At the r2SCAN+rVV10 with dielectric-dependent hybrid r2SCAN band edges level, I-42d CuGaTe2(110) on F-43m InAs(110) (remark: this method missed its lab check) shows a conduction offset (film less substrate) of 1.16 eV.